Simulation summary

Within MACE-MPA-0 (machine-learned potential), Hf3CN (R3m) is found to have a wavenumber of the lowest-lying optical phonon at the Brillouin zone centre (negative if imaginary) of 81.21 cm⁻¹.
1T-TiS2 (P-3m1) (+2.4% shear strain between [1-100] and [11-20]) was studied in r2SCAN+D3(BJ), where its wavenumber of the lowest-lying optical phonon at the Brillouin zone centre (negative if imaginary) equals 136.6 cm⁻¹.
NaSrAt3 (P63/mmc) (at 3 GPa) was studied in r²SCAN, where its wavenumber of the lowest-lying optical phonon at the Brillouin zone centre (negative if imaginary) equals -72.61 cm⁻¹, its mean clamped-ion dielectric constant equals 3.979, its directionally averaged long-wavelength refractive index equals 1.995 and its double refraction (ne − no) equals -0.082.
BiCaO3 (R3) (at 15 GPa) was studied in r²SCAN, where its wavenumber of the lowest-lying optical phonon at the Brillouin zone centre (negative if imaginary) equals 120.3 cm⁻¹, its mean clamped-ion dielectric constant equals 4.773, its directionally averaged long-wavelength refractive index equals 2.185 and its double refraction (ne − no) equals -0.021.